hexagonal Si₃N₄ [P6₃/m], β-Si₃N₄ type, (0001) biaxial tension with equal in-plane strains, zero stress along the plane normal by RPBE -> mean in-plane true stress (at 12% biaxial strain) 38.6 GPa, mean in-plane true stress (at 14% biaxial strain) 37.2 GPa